{"compound": "SnPb5S2Se4", "space_group": "C2/m", "method": "DFT (r2SCAN)", "enthalpy of formation [eV/atom]": -0.63}